Computed values

[HSE06] C on Si's site with added H near the interface of SiO2 on Si0.75Ge0.25(001) strained to Si, 3.5 Å from interface 1 on the Si0.75Ge0.25 side (remark: one site in one model; this method missed its lab check): 0/-1 trap level above the Si0.75Ge0.25 valence band edge = 0.63 eV
[HSE06] Ge interstitial near the interface between HfO2/SiO2 and Si0.75Ge0.25(001) strained to Si, 0.3 Å into the Si0.75Ge0.25 from interface 4, the lower (001) face of Si0.75Ge0.25 against SiO2, bonded to 3 Ge + 2 Si at charge +2, bonded to 1 Ge + 1 H + 1 Si at charge -1 (remark: one site in one model; one charge is only metastable; the defect moves or rebonds away from this site; this method missed its lab check): +1/0 trap level above the Si0.75Ge0.25 valence band edge = -0.42 eV, EC − Et (+1/0, Si0.75Ge0.25) = 1.34 eV, (+1/0) charge transition level above the a-HfO2 VBM = 3.08 eV, energy from the +1/0 transition level up to the amorphous HfO2 CBM = 2.47 eV, (+1/0) charge transition level above the a-SiO2 VBM = 3.65 eV, energy from the +1/0 transition level up to the amorphous SiO2 CBM = 3.82 eV
[TASK] Si vacancy with added 2 H near the interface of pseudomorphic Si0.75Ge0.25 on Si(001), 3.4 Å from interface 1 on the Si side (remark: one site in one model; one charge is only metastable; the same calculation in HSE06 missed its lab check): +2/+1 trap level above the Si0.75Ge0.25 valence band edge = -0.48 eV, +1/0 trap level above the Si0.75Ge0.25 valence band edge = -0.38 eV, -1/-2 trap level above the Si0.75Ge0.25 valence band edge = 1.02 eV